r²SCAN gives TaMo in Pm-3m, #221 (remark: doubtful: it includes the strain energy of another functional's geometry) a ΔE_mix vs. Im-3m Mo and Im-3m Ta of -196.2 meV/atom.